Calculated properties

barium zirconate (I4/mcm, no. 140), V_Ba^{0}, 30-site supercell / PBE / average outward relaxation of the first-neighbor shell around the defect: 0.072 Å / max. displacement of host atoms: 0.168 Å
Al8C3Si3 (P-1), neutral Al vacancy (site 1 of 4), 28-atom cell / PBEsol (remark: doubtful: the result may have an error that comes from the set-up or the analysis) / average outward relaxation of the first-neighbor shell around the defect: 0.187 Å
CGe4Si4Sn (Cm, no. 8), Si_Ge^{0} (site 2 of 4), 30-site supercell / PBE / average outward relaxation of the first-neighbor shell around the defect: -0.041 Å / max. displacement of host atoms: 0.047 Å
B6N5P (R3, no. 146), P_B^{0} (site 1 of 4), 48-site supercell / r2SCAN / average outward relaxation of the first-neighbor shell around the defect: 0.255 Å / max. displacement of host atoms: 0.276 Å
WMoSi4 (P2), neutral W-on-Mo antisite (site 2 of 3), 36-atom cell / PBEsol / average outward relaxation of the first-neighbor shell around the defect: 0.004 Å / max. displacement of host atoms: 0.008 Å
CdS4Se2Zn5 (P3m1, no. 156), Cd_S^{0} (site 4 of 4), 36-site supercell / PBE / average outward relaxation of the first-neighbor shell around the defect: 0.263 Å / max. displacement of host atoms: 0.430 Å
Sc2CSe (R3m), neutral Sc vacancy (3-fold site), 28-atom cell / PBE / average outward relaxation of the first-neighbor shell around the defect: 1.847 Å / max. displacement of host atoms: 2.374 Å
MgO3Zn2 (C2/m, no. 12), V_O^{0} (site 2 of 4), 24-site supercell / PBEsol / average outward relaxation of the first-neighbor shell around the defect: -0.054 Å / max. displacement of host atoms: 0.278 Å
MgNbO6Ta (P42nm, no. 102), V_O^{0} (site 2 of 3), 36-site supercell / r2SCAN / average outward relaxation of the first-neighbor shell around the defect: 0.150 Å / max. displacement of host atoms: 0.183 Å
ordered InAs0.25P0.75 (P-43m, no. 215), V_P^{0}, 32-site supercell / PBE / average outward relaxation of the first-neighbor shell around the defect: -0.251 Å / max. displacement of host atoms: 0.381 Å
GeSi5 (Cm, no. 8), Ge_Si^{0} (site 5 of 10), 36-site supercell / r2SCAN / average outward relaxation of the first-neighbor shell around the defect: 0.033 Å / max. displacement of host atoms: 0.040 Å
magnesium oxide, V_O^{0}, 32-site supercell / r2SCAN+rVV10 / average outward relaxation of the first-neighbor shell around the defect: 0.011 Å / max. displacement of host atoms: 0.011 Å
Ga3AlN4 (P3m1), neutral N vacancy (site 4 of 4), 32-atom cell / PBE / average outward relaxation of the first-neighbor shell around the defect: -0.054 Å / max. displacement of host atoms: 0.074 Å
GaAl4P5 (I-4), neutral Al vacancy, 30-atom cell / PBE / average outward relaxation of the first-neighbor shell around the defect: -0.018 Å / max. displacement of host atoms: 0.030 Å
zinc telluride, V_Te^{0}, 32-site supercell / PBEsol / average outward relaxation of the first-neighbor shell around the defect: -0.118 Å / max. displacement of host atoms: 1.066 Å
AlGa3InSb5 (Cm, no. 8), Al_Ga^{0} (site 2 of 3), 30-site supercell / PBE / average outward relaxation of the first-neighbor shell around the defect: 0.004 Å / max. displacement of host atoms: 0.006 Å
ordered Hf0.8Zr0.2N (Cm, no. 8), V_Hf^{0} (site 1 of 4), 30-site supercell / PBEsol / average outward relaxation of the first-neighbor shell around the defect: 0.269 Å / max. displacement of host atoms: 0.278 Å
calcium chloride (Fm-3m, no. 225), V_Ca^{0}, 24-site supercell / r2SCAN / average outward relaxation of the first-neighbor shell around the defect: 0.107 Å / max. displacement of host atoms: 0.107 Å
CHfMo (Pnma, no. 62), V_Mo^{0}, 24-site supercell / PBE / average outward relaxation of the first-neighbor shell around the defect: 0.101 Å / max. displacement of host atoms: 0.433 Å
ordered Mg0.5Zn0.5O (P3m1, no. 156), V_Mg^{0} (site 2 of 3), 36-site supercell / PBEsol / average outward relaxation of the first-neighbor shell around the defect: 0.303 Å / max. displacement of host atoms: 0.559 Å
ordered Sn0.5Ge0.5O (P4/nmm, no. 129), Ge_Sn^{0}, 32-site supercell / rev-vdW-DF2 / average outward relaxation of the first-neighbor shell around the defect: -0.063 Å / max. displacement of host atoms: 0.063 Å
orthorhombic platinum silicide (Pnma, no. 62), Si_Pt^{0}, 32-site supercell / PBEsol / average outward relaxation of the first-neighbor shell around the defect: 0.016 Å / max. displacement of host atoms: 0.206 Å
CdZnSiO4 (I212121), neutral Cd-on-Si antisite, 28-atom cell / PBEsol / average outward relaxation of the first-neighbor shell around the defect: 0.395 Å / max. displacement of host atoms: 0.692 Å
O4TaV (Cmmm, no. 65), v_V^{0}, 24-site supercell / PBE / average outward relaxation of the first-neighbor shell around the defect: 0.169 Å / max. displacement of host atoms: 0.305 Å